Simulation summary

- Au2 La1, thin (110)-oriented layer, about 8 Å thick, with Cu for the outermost Au: DFT (PBEsol) DOS within ~0.2 eV of E<sub>F</sub> 0.801 states/eV per atom
- GaAl2BP4 (P3m1), (11-20) surface, 9.2 Å film: TASK electron affinity (EA) 3.61 eV
- cubic Mo1 Nb2 Ti1 (Fm-3m, No. 225): PET-OMAD-S (machine-learned potential) bulk modulus B 159 GPa
- Mn4Ir7Ge6 (Im-3m), Ag substituting for Ir (6-fold site), 1 in 14: DFT (r2SCAN) (remark: not the ground state) DOS within ~0.4 eV of E<sub>F</sub> 0.418 states/eV per atom, spin polarization P close to the Fermi level 8.43 %, M<sub>tot</sub> per cell 37.26 μ_B, highest spin moment of any atom 4.317 μ_B
- tetragonal Al1 Co8 (I4/mmm, No. 139): r2SCAN+rVV10 (remark: doubtful: it includes the strain energy of another functional's geometry) formation energy -0.09 eV/atom
- orthorhombic Co2 Fe4 Ni5 Pt5 (Amm2, No. 38), Ga substituting for Pt (Ga<sub>Pt</sub>) (next to 2 Co, 4 Fe, 2 Ni and 4 Pt), 1 in 10: DFT (r2SCAN) a-axis length 3.700 Å, length of lattice vector b 7.462 Å, c lattice constant 14.55 Å, average bond length at the dopant site (12 nearest neighbors) 2.646 Å, relative variation of the volume per atom -0.473 %
- rhombohedral Ga1 Ni1 Ru2 Sc4 (R-3m, No. 166), Y substituting for Sc (Y<sub>Sc</sub>) (next to 3 Ga, 1 Ni, 4 Ru and 6 Sc), 1 in 16: DFT (PBEsol) energy of substitution 0.67 eV
- Li2Cu2TiS4 (I-42m), neutral S vacancy, 36-atom cell, from the pure elements: vdW-DF-C09 (remark: doubtful: it includes the strain energy of another functional's geometry) defect formation enthalpy ΔH<sub>f</sub> 4.18 eV
- orthorhombic Co1 Fe1 Si1 (Pnma, No. 62), Ge substituting for Si (Ge<sub>Si</sub>), 1 in 8: DFT (PBEsol) a-axis length 4.820 Å, length of lattice vector b 3.739 Å, c lattice constant 7.063 Å, average bond length at the dopant site (10 nearest neighbors) 2.439 Å, relative variation of the volume per atom 1.535 %
- tetragonal Co2 Se2 Tl1(101) surface (I4/mmm, No. 139), 3.6 Å film: PBEsol+SOC specific surface energy 0.64 J m⁻²
- Sr2Ir4AlGe3 (P-4m2), neutral Ge vacancy (4-fold site), 30-atom cell: hybrid DFT (HSE06) DOS within ~0.4 eV of E<sub>F</sub> 0.312 states/eV per atom
- trigonal Pd2 Pt3 Zn4(0001) surface (P-3m1, No. 164), 8.0 Å film: DFT (r2SCAN) (remark: doubtful) DOS within ~0.2 eV of E<sub>F</sub> 0.257 states/eV per atom